Computed values

MACE-MPA-0 (machine-learned potential) gives Sc2BaSnO6 (space group #146) an E_form of -2.91 eV/atom. GGA-PBE gives CrNbSe4 (space group #65) a density of states within about 0.2 eV of the Fermi energy of 0.523 states/eV per atom, a DOS spin polarization near E_F of 34.91 % and a largest local magnetic moment (spin contribution) of 2.552 μ_B.